Computed values

[ωB97M-V with measured sublimation enthalpies] reaction 2 MoOF4(g) + 3/2 N2H4(g) → Mo(s) + MoO2F2(g) + 3/2 N2(g) + 6 HF(g) (remark: this method missed its lab check): ΔH_r at 298 K = -0.87 eV
[rev-vdW-DF2] reaction Ti(N(CH3)2)2(Cp)* → Ti(N(CH3)2)2* + (Cp)* on N/Ti-terminated TiN(100) (remark: this method puts whole depositions too far uphill): energy change of the surface reaction, each species adsorbed on its own = 0.92 eV